We ran LAK + Boltzmann transport with a constant mean free path on B2 CaCd (geometry optimized at the r²SCAN level) (remark: the same calculation in r2SCAN missed its lab check) and found that its ordinary R<sub>H</sub> at 295 K (low-field limit, negative if electron-like) is 0.422 ×10⁻¹⁰ m³/C.